Calculations on Pt on Si's site next to interstitial Si in diamond cubic Si [Fd-3m] (net spin 1 μB at charge +1 and 0 μB at charge 0) with HSE (remark: it has rearranged away from the named sites; from an extrapolated curve; such values missed their lab check) yield a relaxation energy (charge +1, from the geometry of charge 0) of 0.10 eV and a Huang Rhys factor (charge +1, from the geometry of charge 0) of 3.9.